Computed values

- α-quartz SiO2(0001) with 9.7 geminal silanols per nm², etch step (*O)2SiF2 + HF(g) → (*O)SiF3 + *OH (HF breaking the Si-O back bond, with a neighbouring group of the surface as the proton's relay), 1.44 nm² cell: r²SCAN+rVV10 length of the new Si-F bond in the product 1.57 Å, length of the new O-H bond in the product (shorter of two) 0.96 Å, length of the new O-H bond in the product (longer of two) 0.97 Å
- F-Si(100) surface (2×1, 1 F on each dimer atom), etch step (*Si)2(*SiF)SiF + F2(g) → (*Si)2SiF2 + *SiF2 (F2 breaking the Si-Si dimer bond; biaxially strained by +2%), cell area 1.23 nm²: r²SCAN+rVV10 length of the new Si-F bond in the product (shorter of two) 1.58 Å, length of the new Si-F bond in the product (longer of two) 1.58 Å